Calculated properties

At the transition-state theory on optB88-vdW//r2SCAN+rVV10 level, the reaction Hf(NMe2)4 → C8H23HfN4* + H* (by C-H scission; Hf(NMe2)4 = tetrakis(dimethylamido)hafnium) at a full inhibitor layer of benzaldehyde (bound by benzaldehyde → C7H5O* + ½ H2; 2.0 per nm²), less one molecule per cell, on clean W(110) surface (1.48 nm² surface unit cell, gas-phase pressure of 10 Pa) (remark: not checked against measurements; with estimated vibrations) shows an Arrhenius activation energy of the reaction from the adsorbed state at 250 °C of 0.79 eV, a log10 k_fwd (k_fwd in s⁻¹, adsorbed reactant) at 250 °C of 5.5, a base-10 logarithm of the reverse rate coefficient in s⁻¹ at 250 °C of 0.1 and a log10 of the reactive uptake coefficient at 250 °C of 0.0.